Calculated properties

[r2SCAN] rhombohedral TiScN2 [R-3m], species: O2: negative of the reaction energy for O2 uptake = 7.80 eV per molecule, O2 mass uptake (step 1) = 2.6 %